Crystal & Case & Theory & Remark & Result \\
\hline
bare TiN(100) & reaction Ru(EtCp)2 → C14H17Ru* + H* (by C-H scission, on the surface's metal atoms; Ru(EtCp)2 = bis(ethylcyclopentadienyl)ruthenium) at a full inhibitor layer of acetic acid (bound by AcOH → C2H3O2* + ½ H2; 5.6 per nm²), less one molecule per cell,, 1.78 nm² cell & r2SCAN+rVV10 & not checked against measurements; its electronic state is in doubt; other bonds change too & reaction energy to the adsorbed products, relative to the separated reactants 0.37 eV \\
bixbyite In$_2$O$_3$ & v$_\text{In}$–v$_\text{O}$ pair, charge 0, spin 1/2, on the In site with 6 O at a mean 2.19 Å, about C1 symmetry, nucleus: O with 3 In at 2.11 to 2.13 Å, 2.99 Å from the atom with the most spin & HSE06 hybrid DFT & this charge is never the stable one & oxygen-17 hyperfine interaction tensor eigenvalue closest to zero -0.11 MHz; intermediate-magnitude principal value of the ¹⁷O hyperfine tensor -0.53 MHz; ¹⁷O principal hyperfine coupling constant (largest in magnitude) -14.4 MHz; A$_{iso}$^core(¹⁷O) 3.68 MHz \\
gas-phase reaction WCl4(OH)2 → WCl4(OH) + OH & - & CCSD(T)//PBE0-D3(BJ) & not checked against measurements & bond dissociation enthalpy (BDE) at 298 K 290.8 kJ/mol \\
Si(111):H with one H per top Si & etch step (*Si)3SiF + H2O2(g) → (*Si)2SiF(OH) + *Si(OH) (H2O2 breaking the Si-Si back bond), surface area of 1.15 nm² per cell & r2SCAN+rVV10 & - & length of the new Si-O bond in the product (shorter of two) 1.69 Å; length of the new Si-O bond in the product (longer of two) 1.72 Å \\